DFT results

compound & symmetry & theory & magnetic moment [μB per atom] \\
\hline
SrNi$_3$O$_4$ & P4/mmm, no. 123 & hybrid DFT (HSE06) & 0.00 \\
Mn2CoS2O4 & Cm & rev-vdW-DF2 & 0.57 \\